First-principles data

At the rev-vdW-DF2//r²SCAN+rVV10 level, the reaction HfCp2Cl2 → Hf(C5H5)2Cl* + Cl* (HfCp2Cl2 = dichlorobis(cyclopentadienyl)hafnium) at a full inhibitor layer of butanethiol (bound by BuSH → C4H9S* + ½ H2; 6.1 per nm²), less one molecule per cell, on bare W(110) (1.48 nm² cell) (remark: not checked against measurements; a product has no bond to the surface, and might desorb; the reference layer relaxed to a lower form) shows a ΔEr for forming the adsorbed products from the non-interacting reactants of 0.71 eV.
According to rev-vdW-DF2//r²SCAN+rVV10, the reaction Si-H* + HfCp(NMe2)3 → Si-NMe2* + HfH(C5H5)(NMe2)2 (HfCp(NMe2)3 = (cyclopentadienyl)tris(dimethylamido)hafnium) on Si0.5Ge0.5(100)-2×1 surface with one hydrogen atom bonded to each end of every dimer (surface cell area 1.22 nm²) (remark: not checked against measurements; one random arrangement of the alloy) has a ΔEr for forming the adsorbed products from the non-interacting reactants of -0.20 eV, a ΔEr for non-interacting reactants going to non-interacting products of 0.29 eV and a reaction energy for desorption of the gaseous product of 0.49 eV.
According to HSE06-D3(BJ)//r²SCAN+rVV10, the reaction [C6H6N]* + LaCp3 → C5H5* + [C6H6N]La(C5H5)2 (LaCp3 = tris(cyclopentadienyl)lanthanum) at a full inhibitor layer of aniline (bound by aniline + OH* → C6H6N* + H2O; 4.2 per nm²) on amorphous HfO2 surface with an OH density of 6.7 nm⁻² (surface cell area 1.19 nm²) (remark: not checked against measurements; from a constrained structure, not a true saddle; one patch of a glass that a learned potential made; the constraint may raise the top) has an ETS relative to the separated reactants of 1.47 eV and an activation barrier relative to the adsorbed state of 2.40 eV.
According to transition-state theory on optB88-vdW//r²SCAN+rVV10, bis(ethylcyclopentadienyl)ruthenium adsorbed on a full inhibitor layer of 3-hexyne (bound by hexyne + H* → C6H11*; 2.7 per nm²), less one molecule per cell, on amorphous MoO3 with 4.1 OH per nm² (a model of molybdenum's native oxide) (1.46 nm² cell) (remark: not checked against measurements; one patch of a glass that a learned potential made; with estimated vibrations) has a molecular desorption activation energy from the local Arrhenius slope at 250 °C of 0.98 eV, a log10 of the rate constant for non-dissociative desorption in s⁻¹ at 150 °C of 6.5, a log10 of the rate constant for non-dissociative desorption in s⁻¹ at 250 °C of 8.8 and a log10 of the rate constant for non-dissociative desorption in s⁻¹ at 350 °C of 10.3.
At the transition-state theory on rev-vdW-DF2//r²SCAN+rVV10 level, (cyclopentadienyl)tris(dimethylamido)hafnium adsorbed on clean Pt(111) surface (surface cell area 1.07 nm²) (remark: this method missed its lab check on desorption; its electronic state is in doubt) shows a molecular desorption activation energy from the local Arrhenius slope at 250 °C of 2.48 eV, a log10 of the rate constant for non-dissociative desorption in s⁻¹ at 150 °C of -6.2, a log10 of the rate constant for non-dissociative desorption in s⁻¹ at 250 °C of -0.5, a log10 of the rate constant for non-dissociative desorption in s⁻¹ at 350 °C of 3.3 and a log10 of the rate constant for non-dissociative desorption in s⁻¹ at 450 °C of 6.0.
At the r²SCAN+rVV10 level, the reaction [C4H9O3P]H* + MoF6 → [C4H9O3P]MoF5* + HF at a full inhibitor layer of butylphosphonic acid (bound by BuPO3H2 → PC4H10O3* + ½ H2; 5.9 per nm²), less one molecule per cell, on clean Mo(110) surface (surface cell area 1.54 nm²) (remark: not checked against measurements; from a constrained structure, not a true saddle; the reference layer relaxed to a lower form; the top may be a constrained point on the way into the layer) shows an ETS relative to the separated reactants of -1.08 eV.
According to r²SCAN+rVV10, the reaction SiMe3(NMe2) → SiMe3* + NMe2* (SiMe3(NMe2) = (dimethylamino)trimethylsilane) on OH-terminated wurtzite ZnO(0001) with a bridging hydroxyl density of 5.6 nm⁻² (surface cell area 1.08 nm²) (remark: an unconfirmed saddle; the polar slab has an unscreened field; the saddle may be that of another motion) has a TS imaginary frequency (lower bound) of 40 1/cm.
According to transition-state theory on optB88-vdW//r²SCAN+rVV10, Mo(CO)6 adsorbed on a full inhibitor layer of acetic acid (bound by AcOH → C2H3O2* + ½ H2; 5.6 per nm²), less one molecule per cell, on bare TiN(100) (1.78 nm² cell, gas at 10 Pa) (remark: not checked against measurements; with estimated vibrations) has a base-10 logarithm of the equilibrium fractional coverage of the intact adsorbate at 250 °C, without reactions of -5.6.
At the transition-state theory on rev-vdW-DF2//r²SCAN+rVV10 level, tricarbonyl(trimethylenemethane)ruthenium adsorbed on a full inhibitor layer of butyl(dimethylamino)dimethylsilane (bound by SiMe2(nBu)(NMe2) → SiC8H20N* + ½ H2; 1.9 per nm²), less one molecule per cell, on bare Ru(0001) (1.57 nm² cell, gas at 10 Pa) (remark: not checked against measurements; with estimated vibrations) shows a base-10 logarithm of the equilibrium fractional coverage of the intact adsorbate at 250 °C, without reactions of 0.0.
According to transition-state theory on r²SCAN+rVV10, the reaction O-H* + HfCpCl3 → O-Hf(C5H5)Cl2* + HCl (HfCpCl3 = trichloro(cyclopentadienyl)hafnium) on amorphous RuO2 film on Ru(0001) bearing 3.8 OH/nm² (model of the native oxide on Ru) (at a gas pressure of 10 Pa, in a 1.57 nm² simulation cell) (remark: this method missed its lab check on sticking probabilities; a higher saddle may lie on the way; a structure isn't fully relaxed; includes a change of the surface's moments; one patch of a glass that a learned potential made; other bonds change too; with estimated vibrations) has a log10 of the first-order pre-exponential factor for reaction of the adsorbed species in s⁻¹ at 250 °C of 13.4 and a log10(k/s⁻¹) from the adsorbed state at 250 °C of -2.1.
According to transition-state theory on rev-vdW-DF2//r²SCAN+rVV10, the reaction Ru(tmm)(CO)3 → Ru(tmm)(CO)2* + CO (Ru(tmm)(CO)3 = tricarbonyl(trimethylenemethane)ruthenium) at a full inhibitor layer of (dimethylamino)dimethyl(octyl)silane (bound by SiMe2(nOct)(NMe2) + H* → SiC10H23* + C2H7N; 2.8 per nm²), less one molecule per cell, on amorphous SiO2 with 4.1 OH per nm² (1.45 nm² cell, gas at 10 Pa) (remark: not checked against measurements; an unconfirmed saddle; one patch of a glass that a learned potential made; the reference layer relaxed to a lower form; the slab has a lower form; with estimated vibrations) has an Arrhenius parameter Ea for the rate constant from the adsorbed state at 250 °C of 1.86 eV, a log10(k/s⁻¹) from the adsorbed state at 250 °C of -6.0, a log10(k_−1/s⁻¹) for the reverse step at 250 °C of 9.9 and a log10 of the reaction probability at 250 °C of -18.7.
At the transition-state theory on ωB97M-V//r²SCAN+rVV10 level, the reaction Ru(dmbd)(CO)2* + H2 → Ru(dmbd)(CO)(H2)* + CO on hydroxylated monoclinic ZrO2(-111), with 4.5 bridging OH per nm², carrying the product of Ru(dmbd)(CO)3 → Ru(dmbd)(CO)2* + CO (at a gas pressure of 10 Pa, in a 1.33 nm² simulation cell) (remark: not checked against measurements) shows a lg(r_net / s⁻¹) per site, competing pathways excluded, T = 150 °C of -15.7, a lg(r_net / s⁻¹) per site, competing pathways excluded, T = 250 °C of -12.0, a lg(r_net / s⁻¹) per site, competing pathways excluded, T = 350 °C of -9.4 and a lg(r_net / s⁻¹) per site, competing pathways excluded, T = 450 °C of -7.6.